[r2SCAN+U] MgFeO3 [Pnma]: density of states at the Fermi level = 0.13 per eV per atom
[DFT-r2SCAN] Hf₃Co₄As₄ [Pm]: free-carrier plasma frequency = 1.30 eV, RMS Fermi velocity = 1.65 ×10⁵ m/s, electrical resistivity times electron MFP = 57.0 ×10⁻¹⁶ Ω m², smallest principal plasma frequency = 1.06 eV, largest principal plasma frequency = 1.50 eV, ρ0λ along the best axis = 48.3 ×10⁻¹⁶ Ω m²
[DFT-r2SCAN] ScMg2Au2Zn2 [R-3m]: density of states at the Fermi level = 0.40 per eV per atom
[DFT-r2SCAN] LiGdP₄O₁₂ (lithium gadolinium tetraphosphate) [C2/c]: spin splitting between the valence band edges = 0.04 eV, opposite-spin conduction band edge above the CBM = 1.56 eV